Within transition-state theory on rev-vdW-DF2//r2SCAN+rVV10, the reaction EtOH → OEt* + H* (by O-H scission; EtOH = ethanol) on amorphous HfO2 with 6.7 OH per 100 Å² of surface (1.19 nm² cell, gas at 10 Pa) (remark: this method missed its lab check on sticking probabilities; one patch of a glass that a learned potential made; with estimated vibrations) is found to have a lg(k/s⁻¹) for the reaction starting from the adsorbed state, 250 °C of 8.8.
Within r2SCAN-D4//ωB97X-D3(BJ), the gas-phase dissociative electron attachment e⁻ + tfac → CH3C(O)CHCO + CF3⁻ (parent molecule: the neutral radical of the trifluoroacetylacetonato ligand) (remark: not checked against measurements) is found to have a thermochemical threshold Eth(0 K) of -0.41 eV.
Within r²SCAN, C at the coincidence interface of Ir(111) with TiN(001) (most stable interstitial site, one solute atom per 1.02 nm², matched at 16:11 surface cells, rotated by 4.3°, TiN strained by 3.6% and 0.3%) (remark: not checked against measurements; an idealized interface, with no sites tried inside the TiN) is found to have a solute segregation energy, referenced to an interstitial site in bulk Ir (negative values favour segregation) of -2.31 eV.
the first intermediate in the aqueous cleavage of the Ge-Ge bond of Ge(GeH3)(OH)2-GeH3 (a cluster model of germanium) by H2F3⁻ (3 further explicit waters, etchant at 1 mol/L, associative path; at this point: adduct) was studied in B3LYP-D4/C-PCM, where its distance between the central Ge and the leaving Ge equals 2.439 angstrom, its internuclear separation R(Ge–F) of the new bond equals 2.031 angstrom and its angle between the newly bound group and the leaving group at the reaction center equals 87 degrees.
Within rev-vdW-DF2, the surface reaction Zn(C2H5)F_ads → ZnF_ads + C2H5_ads over Ru(0001) (remark: this method missed its lab check; the saddle is mainly another motion than the bond's breaking) is found to have an activation energy from the adsorbed reactant of 0.20 eV and a transition-state energy referenced to the vapour-phase reactant of -1.27 eV.
Within transition-state theory on RPBE//r2SCAN+rVV10, the reaction SbH3(g) → SbH2* + H* (dissociative adsorption; SbH2 goes to the Si atom and H to the Ge atom) at the two atoms of one dimer (bare Si and bare Ge) on clean Si(001)-2×1 (2.36 nm² cell) (remark: r2SCAN+rVV10 missed its lab check on barriers; a lower path may exist) is found to have a log10(rate/s⁻¹) per free site from the gas at 1 Torr, 400 °C of 0.4, a log10(rate/s⁻¹) per free site from the gas at 1 Torr, 600 °C of 0.9, a log10(rate/s⁻¹) per free site from the gas at 1 Torr, 800 °C of 1.3, a log10(rate/s⁻¹) per free site from the gas at 1 Torr, 1000 °C of 1.5, a log₁₀ of the first-order rate constant for reaction from the adsorbed state, in s⁻¹, at 400 °C of 8.2 and a log₁₀ of the first-order rate constant for reaction from the adsorbed state, in s⁻¹, at 600 °C of 9.1.
A Zn atom (bonded to 5 O; 3.68 Å from the defect) at interstitial H (charge +1; as a hydroxyl; nearest metals Ga at 2.4 Å, Zn at 2.5 Å, Zn at 2.5 Å, Zn at 2.6 Å and Zn at 2.8 Å) in Ga-Zn-O in the amorphous phase (Ga:Zn at. ratio 1:2) was studied in LAK on r2SCAN geometries (remark: such values missed their lab check; a learned potential made the glass; includes a lasting rearrangement of the glass), where its ⁶⁷Zn quadrupolar coupling constant C_Q equals -19.6 MHz.
Li2CdPb (F-43m) (r2SCAN structure) was studied in HSE06 (remark: the lattice has imaginary phonons at 295 K in one or more functionals), where its mean Fermi velocity vF equals 8.51 ×10⁵ m/s.
Within rev-vdW-DF2, MoCl5 adsorbed on Mo(110) precovered with 3.6 C2H5 per nm² (1.12 nm² cell) (remark: this method missed its lab check on clean surfaces; the layer rearranges into a higher form than its reference, and a lower one may exist; it may split as it lands) is found to have a surface binding energy of the adsorbate, Eb (negative if bound) of -5.79 eV.
An In atom (with a share of the trapped electrons; neighbours O at 2.20, 2.21, 2.24 and 2.25 Å; nearest metal In at 2.85 Å; 3.6 Å from the defect) at interstitial H (charge -1; as a hydroxyl; nearest metals Ga at 2.4 Å, In at 2.6 Å, In at 2.6 Å, In at 2.6 Å and In at 2.9 Å) in a-InGaZnO (In:Ga:Zn = 2:2:1) was studied in LAK on r2SCAN geometries (remark: such values missed their lab check, which had only other elements; a learned potential made the glass; it may ionize in a larger cell; metals trap two of the electrons, and in HSE06 such forms are almost never as stable as charge +1), where its ¹¹⁵In quadrupolar coupling constant C_Q equals -271 MHz and its asymmetry parameter η of the electric field gradient tensor equals 0.60.
The etch step (*Ge)2GeCl2 + H(g) → (*Ge)GeHCl2 + *Ge• (H• breaking the Ge-Ge back bond; once the site has reacted with 1 Cl2) on Ge(100)(2×1)-Cl, one Cl atop each dimer atom (1.28 nm² cell) was studied in HSE06-D3(BJ)//r2SCAN+rVV10 (remark: not checked against measurements; includes the strain of a crowded layer; its electronic state is in doubt), where its reaction energy referenced to the separated reactants equals -1.90 eV and its lowest reaction energy found among the sites, separated reactants to product equals -1.94 eV.
Within r²SCAN, Sc at the Σ5 symmetric tilt grain boundary on the (210) plane with [001] tilt axis in fcc Cu (most stable site, one solute atom per 0.86 nm²) is found to have a solute-to-nearest-Cu distance for the Sc solute of 2.57 angstrom, a QTAIM charge of the Sc solute of 1.60 e and a volume of the Voronoi polyhedron around the Sc solute of 14.7 Å³.
The reaction AlCl3* → AlCl3(g) at the added Al atom (originally bonded to 5 F) on α-AlF3(01-12) + 1 AlF3 (1.92 nm² cell) was studied in RPBE//r2SCAN+rVV10 (remark: not checked against measurements; a state may be metastable), where its energy to desorb the etch product equals 1.05 eV.
Within ωB97M-V//ωB97X-D3(BJ), gaseous ZrCpCl⁺ (cation of: chloro(cyclopentadienyl)zirconium) is found to have a spin degeneracy of the electronic ground state of 2.
a pseudomorphic Pt overlayer on single-layer MoS2 (1 monolayer) was studied in r2SCAN+rVV10, where its work function Φ equals 5.13 eV, its shortest distance between the first layer and substrate S atoms equals 2.21 angstrom, its Bader partial charge per atom in the first layer equals -0.03 e, its magnitude of the Hirshfeld spin population N↑ − N↓ per atom in the top layer equals 0.62 μ_B and its d-band center of the top layer relative to the Fermi level equals -2.08 eV.
gaseous RuHCl3⁺ (doublet, rearranged, cation of: trichlorohydridoruthenium) was studied in ωB97X-D3(BJ) (remark: a ground state's spin is unsure), where its Hirshfeld charge q(Ru) equals 0.66 e, its Hirshfeld charge q(H) equals 0.20 e, its least positive Hirshfeld charge at a single Cl center equals -0.03 e, its most positive Hirshfeld charge on a single Cl atom equals 0.18 e, its integrated spin density on the Ru atom (Hirshfeld partitioning) equals 0.82 and its integrated spin density on the H atom (Hirshfeld partitioning) equals 0.00.
a Si dangling bond (backed by two N and one O) with added O near the interface of SiO2 on Si3N4 (0.7 Å into the amorphous Si3N4 from interface 2) was studied in HISS (remark: one site in one model; shallow levels aren't counted; a lower structure may be missing; the passivant also bonds to other atoms; probably a metastable form), where its q(EF = E_CBM), a-Si3N4 equals -1 e.
Within rev-vdW-DF2//r2SCAN+rVV10, SF4 on Si(111) whose top Si atoms each carry one H (coverage 0.87 per nm², intact) (remark: not checked against measurements) is found to have an adsorption energy, negative when adsorption is favourable of -0.18 eV.
polar orthorhombic (Pca21) HfO2 with 50% Zr on the cation sites, the dopants filling adjacent cation planes in turn, normal to the b axis (stress-free, Hf16Zr16O64 cell, uniform polarization reversal with oxygen crossing the cation planes, through Pbcm) was studied in LDA (remark: not checked against measurements), where its polarisation switching barrier equals 149.3 meV per formula unit, its reaction energy of polarization switching, E_final − E_initial, without dopant rearrangement equals 0.0 meV per formula unit and its spontaneous polarisation along c, taken as half the switched charge equals 66.9 μC cm⁻².
Within r2SCAN+rVV10, a single Al adatom on a free monolayer of MoS2, with one top S in 16 missing (unreacted with the surface) (remark: this method missed its lab check) is found to have an energy gain on adsorption of an isolated atom, E(slab) + E(free atom) − E(adatom/slab) of 2.98 eV.
Within r2SCAN ΔSCF, an In atom (with a share of the trapped electrons; neighbours O at 2.15, 2.15 and 2.38 Å; nearest metal In at 3.22 Å; 2.46 Å from the defect) at an O vacancy holding one H (charge -1; as H on metal; the missing O was bonded to 2 In and 1 Ga; nearest metals Ga at 1.9 Å, In at 2.2 Å, In at 2.5 Å, In at 3.5 Å and In at 3.7 Å) in a-InGaZnO (In:Ga:Zn = 3:1:1) (remark: not checked against measurements; a learned potential made the glass; it may ionize in a larger cell; metals trap two of the electrons, and in HSE06 such forms are almost never as stable as charge +1; without the cell's charged background, about 0.2 eV higher per unit of positive charge) is found to have an In 3d core-level shift (CLS) from the mean In binding energy in the pristine film of -0.98 eV.
Within ωB97M-V/SMD//B3LYP-D4, the HF-aided breaking of the Si-Si bond by H2O under aqueous conditions in silicon modeled as the cluster SiH(SiH3)2-SiH3 (3 further explicit waters, etchant at 1 mol/L, direct path with no adduct) (remark: this method missed its lab check; the change with temperature is unreliable) is found to have a largest free energy barrier at 80 °C measured from the reactants or any preceding minimum of 163.9 kJ/mol and a base-10 logarithm of the per-bond Eyring rate in s⁻¹ at 80 °C and an etchant concentration of 1 mol L⁻¹ of -11.4.
Within HSE06, Sb on B's site in cubic BAs (F-43m) is found to have a (+1/+2) level relative to the valence band maximum of 0.99 eV, a (+1/+2) level's depth below the conduction band minimum of 0.84 eV, a (0/+1) level relative to the valence band maximum of 1.42 eV and a (0/+1) level's depth below the conduction band minimum of 0.41 eV.
Within ωB97M-V//ωB97X-D3(BJ), the gas-phase dissociation Cu(OH)(dmap)⁺ → Cu(dmap)⁺ + OH (dmap: 1-dimethylamino-2-propoxo) (remark: not checked against measurements; a ground state's spin is unsure; the ion is at best metastable) is found to have an E_diss at 0 K of 2.07 eV.